Compound & Space group & System & Theory & Remark & Result \\
\hline
one He atom on free-standing monolayer h-BN with a four-atom hole (one N and its three neighbours) whose 6 rim atoms each carry one H & - & - & r2SCAN+rVV10 & - & zero-point correction to the energy relative to the free gas (at the transition state for passing through) 0.044 eV \\
N1 Ti1 & No. 225 & 1/2[1-10](110) slip & r2SCAN meta-GGA & not checked against measurements & unstable stacking fault energy (relaxed only along the normal) 1446 mJ/m²; fraction of the slip at the energy's maximum (relaxed only along the normal) 0.5; greatest restoring stress (relaxed only along the normal) 24.12 GPa \\
β-Si3N4 & P63/m & Cd on Si's site, in its lowest form at each charge & HSE06 hybrid DFT & the supercell may bias an open shell's anisotropy; not checked against measurements & lowest principal value of the elastic dipole (positive if it expands the crystal) (charge -1, Fermi level at the valence band top) 19.2 eV; middle principal value of the elastic dipole (positive if it expands the crystal) (charge -1, Fermi level at the valence band top) 25.7 eV; highest principal value of the elastic dipole (positive if it expands the crystal) (charge -1, Fermi level at the valence band top) 30.3 eV \\
Si dangling bond (backed by two N and one O) with Sb in place of the Si near the interface of Si4O5N2 on Si(001) & - & distance from interface 1 into the amorphous Si4O5N2: 1.9 Å & HSE06 hybrid DFT & one site in one model; shallow levels aren't counted & stable charge across the gap of Si 0.00 e \\
an adlayer of atomic I on Si-terminated ZrSi2(021) (axes c < a < b) & - & 0.92 nm² cell & r2SCAN+rVV10//rev-vdW-DF2 & not checked against measurements; the surface itself rearranges; at best metastable in rev-vdW-DF2 & mean formation energy per adsorbate (7.6 per nm², against I2(g)) -1.34 eV \\
wurtzite GaN with Mg on 16.7% of the cation sites and Zr on 16.7% of the cation sites & - & (0001) film at -2% biaxial strain, one quasi-random Ga32Mg8Zr8N48 cell & r2SCAN+rVV10 & - & mean Born effective charge of N (perpendicular to c) -2.74 e; mean Born effective charge of N (along c) -2.89 e \\
gaseous W(CO)5(OH2) & - & name: aquapentacarbonyltungsten & B2GP-PLYP-D3(BJ)//ωB97X-D3(BJ) & not checked against measurements & vertical ionization energy 7.89 eV; adiabatic ionization energy 7.67 eV; vertical electron affinity 0.97 eV; adiabatic electron affinity (the anion is in loosely held pieces) 1.46 eV; anion vertical detachment energy (the anion is in loosely held pieces) 2.60 eV \\
Al(111) surface carrying 7.3 adsorbed sulfur atoms per nm², with no termination before adsorption & - & 0.83 nm² surface cell & r2SCAN+rVV10 & a rebuilt layer, which a real surface needn't reach & mean Bader charge (added S bonded to 3 Al) -1.61 e; mean S-Al bond length (added S bonded to 3 Al) 2.324 Å \\
aqueous [PtCl5(H2O)]⁻ ion & - & octahedral coordination, spin singlet & B3LYP-D4/C-PCM with no outer waters & - & O-H bond length of the most positive H 0.977 Å; zero-point energy 83.6 kJ/mol; coordination number of Pt 6 \\
P substitutional at the Mo site of freestanding single-layer 2H-MoTe2 & - & - & rev-vdW-DF2 & such values missed their lab check & transition level above valence band (+1/0) -0.02 eV; transition level below conduction band (+1/0) 1.13 eV; transition level relative to the vacuum level (+1/0) -5.10 eV; transition level above valence band (0/-1) 0.62 eV; transition level below conduction band (0/-1) 0.49 eV; transition level relative to the vacuum level (0/-1) -4.46 eV \\
am-InGaZnO4 with a surface OH concentration of 6.9 per nm² & - & O atom (in F4HOW; bonded to H and W, and to Ga of the surface) of the adsorbed product of the step O-WF5* + H2O → O-WF4(OH)* + HF (earlier: WF6 binds at O-H and loses F as HF), coverage 0.86 × 10¹⁴ cm⁻² & r2SCAN on r2SCAN+rVV10 geometries & one small patch, and a learned potential made the glass; the surface is metastable, as it has a lower form; the product may have lower forms & Bader charge of O (ground state) -1.23 e; Bader charge of O (with the core hole, counting its charge) -0.81 e; adsorbate's gain of Bader electrons with the core hole (which overstates the charge transfer) 0.26 \\
the reactant complex of the gas-phase insertion AlH(CH3)2 + SiCl2 → AlH(SiCl2CH3)(CH3) & - & singlet & ωB97M-V//ωB97X-D3(BJ) & not checked against measurements & enthalpy at 298 K relative to the separated reactants -123.1 kJ/mol \\